DFT results

Crystal, System, Functional, Remark, Gibbs free energy of the reactant complex relative to the separated reactants at 25 °C [kJ mol⁻¹], "ΔG‡(TS1) vs. separated reactants (Ti–F formation, 25 °C) [kJ mol⁻¹]", "Free energy of intermediate 1 (bond not yet cleaved, new ligand other than water bound to the metal) at 25 °C with respect to the separated reactants [kJ mol⁻¹]", Free energy at 25 °C of the second activated complex (2 hydrogen transfers) relative to the sum of the individual reactant free energies [kJ mol⁻¹], "ΔG(separated reactants → Int2) at 25 °C, with the bond still intact and a new ligand other than water on the metal [kJ mol⁻¹]", ΔG‡ for Ti-O bond cleavage via TS3 measured from the separated reactants at 25 °C [kJ mol⁻¹]
the aqueous cleavage of the Ti-O bond of Ti(OH)3-OSi(OH)3 (a cluster model of a silicate of Ti) by F⁻, "3 further explicit waters, etchant at 1 mol/L, a path on which the metal first binds the new group", r2SCAN-D4/SMD//B3LYP-D4, "this method missed its lab check; includes the metal's uptake of water; the metal may hold too few waters; forms with a further bridge, which can be much lower, were left out", -16.0, -0.8, -36.1, 2.2, -8.7, -1.3